Calculated properties

rev-vdW-DF2 run on Ru(acac)3* → Ru(acac)2* + acac* on Al-precovered Ru(0001) (13.2 Al/nm²), 1.59 nm² cell, acac: acetylacetonate (remark: the surface itself rearranges; the search may have missed a lower arrangement of the layer; DFT didn't follow the whole path) finished: Ru–O distance in the transition state, breaking bond = 2.05 angstrom, magnitude of the imaginary vibrational wavenumber at the saddle point, slab kept rigid = 113 cm⁻¹, change in forward activation energy on including zero-point energy = -0.03 eV